DFT results

Ti₆In₂N₇ [P6₃/mmc] was studied in r2SCAN meta-GGA, where its net magnetic moment μ equals 0.00 μB per atom.
Ta2FeOsAl2 [P21/m] was studied in r2SCAN meta-GGA, where its calculated band gap equals 0.00 eV.
VBiS₃ [Pnma] was studied in HSE06 hybrid DFT, where its calculated band gap equals 1.49 eV.
Cr₃N₄(10-14) [P-6m2] was studied in r2SCAN meta-GGA, where its γ_surf equals 1.78 J/m^2.
Within r2SCAN meta-GGA, Mg₂₃Y₆ [Fm-3m] is found to have a calculated band gap of 0.00 eV.
Within r2SCAN meta-GGA, AuCoTa₂ [P4/nmm] is found to have a modulus of rigidity of 57 GPa and a Young's modulus of 157 GPa.
Within r²SCAN+rVV10, PdSbAs [P213] is found to have a modulus of rigidity of 49 GPa and a Young's modulus of 127 GPa.
Within r2SCAN meta-GGA, PaYSr₂O₆ [P2₁/c] is found to have a cell volume per atom of 15.6 Å^3/atom.
Within r2SCAN meta-GGA, AlBeB₃O₇(100) [C222₁] is found to have an ionization potential (IP) of 7.96 eV.
Hf₂Ge₂PS(001) [P4/nmm] was studied in the study of adsorption in HSE06+D4 (starting from r²SCAN's structures), where its ΔE_ads of H (HSE06-D4) equals 0.83 eV, its adsorption energy E_ads of CO calculated using HSE06 with the D4 dispersion correction equals -0.65 eV and its hydrogen adsorption energy minus CO adsorption energy from HSE06 with the D4 dispersion correction equals 1.48 eV.
Within r²SCAN+rVV10, Pb₂Sc₃N₂ [P-3m1] is found to have a net magnetic moment μ of 0.00 μB per atom.
Within r2SCAN meta-GGA, Ta₂Al₂FeMn₃N₈ [Pc] is found to have a K_0 of 155 GPa.
Within r2SCAN meta-GGA, Ni₃Li₂O₆ [C2/m] is found to have a formation energy per atom of -1.39 eV per atom.
Cu₃CsO₂ [P-3m1] was studied in r²SCAN+rVV10, where its calculated direct band gap equals 1.81 eV.
Within DFT-LDA, Lu₃C [P-3m1] is found to have a K_0 of 68 GPa.
Within G₀W₀@r²SCAN, corundum-type Ta₂Mg₄O₉ [P-3c1] is found to have a calculated fundamental band gap from G₀W₀ of 6.95 eV.
Within r2SCAN meta-GGA, AlPt₂Ca [Cmcm] is found to have a D_calc of 10.37 g cm⁻³, an E_compound − E_competing phases of 148 meV atom⁻¹, a cohesive energy of 5.24 eV per atom and a DOS at E_F of 0.35 per eV per atom.
In₂AgLiS₄ [I-42m] was studied in r²SCAN+rVV10, where its modulus of rigidity equals 16.5 GPa and its Young's modulus equals 44.9 GPa.
Within r2SCAN meta-GGA, Al₃LiNa₆Ge₂O₁₂ [P1] is found to have a D_calc of 3.17 g cm⁻³, an E_compound − E_competing phases of 37 meV atom⁻¹ and a cohesive energy of 4.90 eV per atom.
Within HSE06 hybrid DFT, cubic ytterbium pyrogermanate is found to have a calculated band gap of 4.58 eV.
PdSiSe₃ [C2/m] was studied in r²SCAN+rVV10, where its K_0 equals 26 GPa.
Ca₃Si₂B₁₅ [Cmmm] was studied in r2SCAN meta-GGA, where its formation energy per atom equals -0.42 eV per atom.
Within r2SCAN meta-GGA, a neutral N vacancy in TiNb7N12 [Pm] is found to have a net moment change per monovacancy (ΔM_vac) of 0.00 μ_B.
Within r2SCAN meta-GGA, AlBa₂NaO₄ [Cmc2₁] is found to have a net magnetic moment μ of 0.00 μB per atom.